Crystal, Space group, Functional, Remark, Formation energy referenced to the C2/m phases of Mg3CrN4 and Mg3WN4 [meV/atom]
Mg6CrWN8, Cm, TPSS, doubtful: it includes the strain energy of another functional's geometry, 10.24